Calculated properties

| Compound | Space group | Method | Result |
|---|---|---|---|
| SrIn2P2 | R-3m | HSE06 | calculated band gap E_g 0.88 eV |
| MgCd3HgTe5 | R3m | PET-OMat-S+D3(BJ) (machine-learned potential) | mean atomic volume 34.5 Å^3/atom |
| HfRuFeAl | F-43m | r²SCAN+SOC | electronic density of states near the Fermi level (within about 0.2 eV) 0.939 states/eV per atom; largest on-site spin moment 1.178 Bohr magnetons; max. abs. orbital moment on a single atom 0.068 Bohr magnetons |
| B4NP2As | Cm | r2SCAN | first-shell ⟨d⟩ at the B site 1.864 Å |